At the r²SCAN+rVV10 level, Co24 Se50 Ta1 (C2/m, #12) shows a mass density of 6.81 g/cm3, an energy relative to competing phases of 58 meV atom⁻¹, an E_coh of 3.84 eV/atom and a D(EF) of 0.50 per eV per atom.
At the r2SCAN level, CdGeO3 ilmenite shows a mass density of 6.83 g/cm3, an energy relative to competing phases of 12 meV atom⁻¹ and an E_coh of 4.33 eV/atom. In experiments on CdGeO3 (diopside type, C2/c), the density is 5.7 g/cm³ (direct density measurement).
At the r2SCAN level, Ag1 Ga1 Mg6 Se8 (P-42m, #111) shows a mass density of 3.82 g/cm3 and an E_coh of 3.49 eV/atom.
According to r2SCAN, Mo1 O2 (Pnma, #62) has a mass density of 6.57 g/cm3, an energy relative to competing phases of 6 meV atom⁻¹ and an E_coh of 5.87 eV/atom. In the lab, Mo1 O2 (P21/c) shows a cohesive energy of 6.03 eV per atom (heats of formation). In the lab, Mo1 O2 (monoclinic (distorted rutile), P21/c) shows a density of 6.5 g/cm³.